Computed values

DFT-HSE06 gives Cu₂MgGeTe₄ (space group I4̄2m) (P = 8 GPa) a calculated band gap of 1.1 eV. DFT-r2SCAN predicts that GeSi₂ (space group Imma) (P = 6 GPa) has a longest center-to-vertex distance in the Ge coordination polyhedron of 2.387 angstrom and a volume strain εV of -5.741 %. DFT-r2SCAN gives Li2Ca4PNSe2 (space group I4/mmm) a ρ of 2.871 g cm⁻³, a mean nearest-neighbour distance of 2.418 angstrom, an a of 7.219 angstrom, a lattice constant c of 8.370 angstrom, an average distance d_avg from N to the 2 nearest atoms of 1.904 angstrom and an average distance d_avg from P to the 2 nearest atoms of 2.281 angstrom. PET-OMAD-S (machine-learned potential) gives 4H-SiC (space group P6₃mc) (P = 5 GPa) a bulk modulus K of 233 GPa. Measurements on SiC (4H, P63mc) at ambient pressure find a bulk modulus of 220 GPa (300 K, adiabatic, from measured elastic constants).